DFT results

- Hf(MeCp)N adsorbed on Hf/N-terminated HfN(100): r²SCAN+rVV10//rev-vdW-DF2 (remark: the same calculation in rev-vdW-DF2 missed its lab check) formation energy (against Hf(s), CH4(g), NH3(g) and H2(g)) 4.77 eV
- Ir(111) surface with a 1/4 ML (2×2) oxygen overlayer in fcc hollow sites, N atom (bonded to 2 H and C, and to Ir of the surface; donating 2 H bonds to O) of intact adsorbed tBuNH2, coverage 0.98 × 10¹⁴ cm⁻²: RPBE ΔSCF on r²SCAN+rVV10 geometries (remark: its lab check passed, but had no case like this) core-level N 1s binding energy (from the Fermi level, calibrated to one measured line) 399.34 eV
- clean Ru(0001), band of the antisymmetric deformation of CH3 bonded to Al (2 modes per cell) at the reacting site after the step AlMe2(OiPr) → AlMe(OiPr)* + Me*, in-plane cell area of 1.0 nm²: GGA-PBEsol (remark: such values missed their lab check in r2SCAN+rVV10; the product may have lower forms) harmonic wavenumber (intensity-weighted mean) 1363 cm-1
- single Cs atom on freestanding 1H-phase MoSe$_2$ monolayer with both Se atoms removed from each of two neighbouring columns: rev-vdW-DF2 on r²SCAN+rVV10 geometries (remark: not checked against measurements) barrier to pass through the sheet from where it lands 2.83 eV
- adsorbed CCCHC(C)O splitting into adsorbed CHCC and CCO on the η2-CuAl(001) slab (Al/Cu-terminated, axes b < c < a): harmonic transition-state theory on RPBE//rev-vdW-DF2 (remark: a much lower path may exist) log10 of the backward rate constant in s⁻¹ (300 °C, per site at unit coverages) 8.2
- bare Cu(111), C atom (bonded to 3 H and N; one of 6 alike) of intact adsorbed Sb(NMe2)3, coverage 1.14 per nm²: PBEsol ΔSCF on r²SCAN+rVV10 geometries (remark: its lab check passed, but had no case like this) core-level C 1s binding energy (from the Fermi level, calibrated to one measured line) 284.91 eV
- polar orthorhombic (Pca21) HfO2 with Ca on 3.12% of the cation sites, compensating vacancies on 1.56% of the O sites and uncompensated vacancies on 3.12% of the O sites, stress-free, one quasi-random Hf31CaO61 cell: LDA (remark: not checked against measurements) lattice constant a 5.185 Å, lattice constant b 4.974 Å, lattice constant c 5.001 Å
- amorphous indium zinc oxide with an atomic In:Zn ratio of 1:2, Zn atom (bonded to 4 O; 2.55 Å from the defect) at interstitial H (charge -1; as a hydroxyl; nearest metals Zn at 2.3 Å, In at 2.4 Å, Zn at 2.5 Å, Zn at 2.6 Å and In at 3.1 Å): HSE06 on r²SCAN geometries (remark: such values missed their lab check; a learned potential made the glass; it may ionize in a larger cell; metals trap two of the electrons, and in HSE06 such forms are almost never as stable as charge +1; includes a lasting rearrangement of the glass) quadrupole coupling C_Q of ⁶⁷Zn 24.7 MHz